Computed values

At the r2SCAN+U level, CsK2FeF6 (F-43m, #216) shows a mass density of 3.56 g/cm³ and a formation energy ΔEcp relative to the most competing phases of 21 meV atom⁻¹.
According to r2SCAN+U, RbCo2F6 (F-43m, #216) has a theoretical direct band gap of 2.08 eV.
At the r²SCAN level, CaCu5-type YFe5 (P6/mmm) shows a bulk modulus B0 of 118 GPa.
At the r2SCAN+rVV10 level, LaOsBe12 (Fm-3c, #226) shows a heat of formation of 0.02 eV atom⁻¹.
According to PBE, NbNiGa (F-43m, #216) has a theoretical direct band gap of 0.14 eV.
At the r²SCAN level, Sr2ScVO6 (I4/m) shows a volume of 12.2 A^3/atom.
At the r2SCAN+D4 level, ThAsI (R-3m, #166) shows a heat of formation of -1.37 eV atom⁻¹.
At the PBE level, Ca(HF2)2 (Fddd, #70) shows a mass density of 2.52 g/cm³, a formation energy ΔEcp relative to the most competing phases of -73 meV atom⁻¹ and a cohesive energy of 4.20 eV atom⁻¹. When Ca(HF2)2 (phase not stated) is measured, the density is 2.613 g/cm³.
At the r²SCAN level, Zr3Rh4Ge4 (Immm, #71) shows a mass density of 8.93 g/cm³, a cohesive energy of 5.84 eV atom⁻¹ and a DOS at EF of 0.524 per eV per atom.
At the r²SCAN level, Al3SiO5N (P1, #1) shows a theoretical band gap Eg of 5.62 eV.
According to r2SCAN+U, CoHfF6 (P-1) has a largest site-resolved magnetic moment of 2.66 μ_B, a saturation magnetic polarisation Js of 0.30 T and a lowest energy among non-FM spin configurations, referenced to FM of 0.0 meV per magnetic atom.
At the r2SCAN+rVV10 level, Zr2IBr5 (Amm2) shows a mass density of 4.55 g/cm³ and a cohesive energy of 4.11 eV atom⁻¹.
At the PBE level, Ta4Nb2Si3 (I4/mcm, #140) shows a magnetic moment of 0.00 μB/atom.
At the r2SCAN, from the optical spectrum level, LuTl3 (Pm-3m, #221) (wavelength: 633, thickness: 10) shows an intraband plasma frequency of 6.96 eV.
According to r²SCAN, CoZn (P4/mmm, #123) has a heat of formation of 0.01 eV atom⁻¹.
According to r²SCAN, TiSi2S4Cl3 (Pmma) has a magnetic moment of 0.00 μB/atom.
According to PBE, Hg3Te2Cl2 (I213, #199) has a mass density of 6.80 g/cm³, a formation energy ΔEcp relative to the most competing phases of -27 meV atom⁻¹ and a cohesive energy of 1.61 eV atom⁻¹. In experiments on Hg3Te2Cl2 (I213), the density is 7.12 g/cm³ (powder).
According to r2SCAN+rVV10, Mg5O3(TeO3)2 (P1, #1) has a volume of 13.1 A^3/atom.
According to r²SCAN, RbKLi2O2 (P4/nmm, #129) has a heat of formation of -1.52 eV atom⁻¹.
At the r²SCAN level, Ti9N (P63/mcm) shows a mass density of 4.63 g/cm³, a formation energy ΔEcp relative to the most competing phases of 18 meV atom⁻¹, a cohesive energy of 5.11 eV atom⁻¹ and a DOS at EF of 0.73 per eV per atom.
At the PBE level, Gd2CSe (R-3m, #166) shows a volume of 20.9 A^3/atom.
According to r2SCAN+U, AgCrO3 (C2/c, #15) has a largest site-resolved magnetic moment of 0.88 μ_B, a saturation magnetic polarisation Js of 0.17 T and a lowest energy among non-FM spin configurations, referenced to FM of 4 meV per magnetic atom.
According to r²SCAN, Y2MnFeO6 (P21/c, #14) has a mass density of 5.71 g/cm³ and a DOS at EF of 0.035 per eV per atom.
At the r²SCAN level, K2Cd2Te3 (Cmc21, #36) shows a volume of 37.7 A^3/atom.
At the r²SCAN level, Rb8Rh2O9 (P-1) shows a mass density of 3.99 g/cm³, a formation energy ΔEcp relative to the most competing phases of 25 meV atom⁻¹ and a cohesive energy of 3.45 eV atom⁻¹.
According to r²SCAN, K2LiNbO4 (I-4, #82) has a magnetic moment of 0.00 μB/atom.
According to r2SCAN+rVV10, K2MgHfS4 (P2/m) has a magnetic moment of 0.00 μB/atom.
At the r2SCAN+rVV10 level, Gd3CTeBr2 (I4122, #98) shows a heat of formation of -1.43 eV atom⁻¹.
According to RPBE against the same mixture, NaLuS2 (R-3m) (compare: mixture) has a ΔE_RPBE vs. competing-phase mixture of -146 meV atom⁻¹.
According to r2SCAN+rVV10, GdS (Fm-3m) has a magnetic moment of 0.00 μB/atom.
At the PBE level, Rb4Sn9 (I4mm) shows a volume of 43.3 A^3/atom.
According to HSE06+D3, BeIF (P21/c, #14) has a heat of formation of -1.94 eV atom⁻¹.